Bi1 Cu4 O3 (space group P-1)
functional: r2SCAN+rVV10
cell volume per atom: 13.2 Å³ per atom